Task: estimate the rev-vdW-DF2 result for the band of the umbrella of CH3 bonded to C (mixed with the wag of CH2 bonded to C and N; 3 modes per cell) at the reacting site after the step N-H* + Hf(NEtMe)4 → N-Hf(NEtMe)3* + HNEtMe on Si(100)-(2×1), with one NH2 and one H on each dimer, and every NH2 on the same side of the row (1.2 nm² cell) (remark: not checked against measurements; the product may have lower forms).
Answer: infrared intensity per cell for polarization perpendicular to the surface 8.9 km/mol

Q: What does rev-vdW-DF2 give for the band of the wag of CH2 bonded to C and Ru (mixed with the bend of CH bonded to two C and Pt; one mode per cell) at the reacting site after the step Pt(MeCp)Me3 → C9H15Pt* + H* (Pt(MeCp)Me3 dissociates at a C-H bond of the ring's methyl) on Ru(0001), with a quarter layer of O in hcp hollows (2×2) (1.0 nm² cell) (remark: not checked against measurements; the product may have lower forms)?
A: The infrared intensity per cell for polarization perpendicular to the surface is 0.1 km/mol.

Q: What does DFT (PBEsol) give for the band of the rock of OH2 bonded to La (mixed with the wag of OH2 bonded to La; one mode per cell) at the reacting site after the step La-O-H* + Hf(NMe2)4 → La-O-Hf(NMe2)3* + HNMe2 (earlier: LaCp3 binds at O-H and loses Cp as CpH, then H2O replaces the grafted group's Cp with OH, releasing CpH (twice)) on α-cristobalite SiO2(101) with a single-silanol density of 4.9 nm⁻² (simulation cell of 1.6 nm²) (remark: not checked against measurements; another conformer than in r2SCAN+rVV10; other bonds also changed, which the equation doesn't show; the product may have lower forms)?
A: The infrared intensity per cell for polarization perpendicular to the surface is 170 km/mol.

Q: What does r²SCAN+rVV10 give for the band of the O-H stretch of hydrogen-bonded OH bonded to two Al (one mode per cell) at the reacting site after the step Ru(dmbd)(CO)3 → Ru(dmbd)(CO)2* + CO (dmbd = 2,3-dimethylbutadiene) on hydroxyl-terminated α-Al2O3(0001) (15.3 μ-OH/nm²) (simulation cell of 1.4 nm²) (remark: not checked against measurements; the product may have lower forms)?
A: The infrared intensity per cell for polarization perpendicular to the surface is 88 km/mol.

Task: estimate the r²SCAN+rVV10 result for the band of the skeletal bend at C bonded to three C and Ru (the 2nd highest in wavenumber of 4 such; one mode per cell) at the reacting site after the step Ru(EtCp)2 → C14H17Ru* + H* (Ru(EtCp)2 dissociates at a C-H bond of an ethyl's CH3) on Ir(111) surface with a (2×2) overlayer of O in fcc hollows at 0.25 ML coverage (simulation cell of 1.0 nm²) (remark: not checked against measurements; the product may have lower forms).
Answer: infrared intensity per cell for polarization perpendicular to the surface 0.0 km/mol

Q: What does DFT (PBEsol) give for the band of the Al-N stretch of NH2 bonded to Al and Mo (mixed with the wag of NH2 bonded to Al; 2 modes per cell) at the reacting site after the step N-H* + MoO2Cl2 → N-MoO2Cl* + HCl on AlN(10-10) with 1 ML NH2 atop surface Al and 1 ML H atop surface N (one per site) (simulation cell of 0.9 nm²) (remark: not checked against measurements; the product may have lower forms; less sure, as it couples to atoms that were held; rough, from few k-points)?
A: The in-plane infrared intensity I_x + I_y per cell is 140 km/mol.

Task: estimate the DFT (PBEsol) result for the band of the wag of NH2 bonded to Mo and N (one mode per cell) at the reacting site after the step N2H4 → NHNH2* + H* (N2H4 dissociates at a bond to H) on bare Mo(110) surface (simulation cell of 1.1 nm²) (remark: not checked against measurements; the product may have lower forms).
Answer: infrared intensity per cell for polarization perpendicular to the surface 21 km/mol

Task: estimate the rev-vdW-DF2 result for the band of the Ga-O stretch of O bonded to Ga and Si (mixed with the Si-O stretch of O bonded to Ga and Si; symmetric Si-C stretch of CH3 bonded to Si; one mode per cell) at the reacting site after the step O-H* + SiMe3(NMe2) → O-SiMe3* + HNMe2 on amorphous InGaZnO4 with a surface OH density of 6.9 nm⁻² (simulation cell of 1.2 nm²) (remark: not checked against measurements; one small patch, and a learned potential made the glass; the product may have lower forms).
Answer: infrared intensity per cell for polarization perpendicular to the surface 8.7 km/mol